Calculated properties

formula; space group; case; method; mean nearest-neighbor separation [angstrom]; z_max − z_min of the slab's atomic positions [angstrom]; shortest interatomic distance d_min [angstrom]
PtNi₂; P3̄m1; (101̄1) surface plane, t_film = 10.7 Å; PBEsol; 2.428; 9.219; 2.342